Calculated properties

According to transition-state theory on r²SCAN+rVV10 (no better than guessing on published processes), the initial uptake of MoO2Cl2 after the inhibitor pyridine (100 Pa; a full layer wherever it stays) on adsorbate-free Mo(110) paired with hydroxylated monoclinic-phase ZrO2(-111) bearing 4.5 bridging OH per square nanometre (under 10 Pa of precursor) (remark: this method missed its lab check on sticking probabilities; first steps on ideal surfaces, not a film's selectivity; this approach missed its lab check on selectivity; uptake on Mo(110) is rough; uptake on ZrO2 may be too high) has a log10(R_Mo(110)/R_ZrO2) for uptake at 250 °C of 0.0, a log10(R_Mo(110)/R_ZrO2) for uptake at 400 °C of -0.1 and a log10(R_Mo(110)/R_ZrO2) for uptake at 550 °C of -0.4.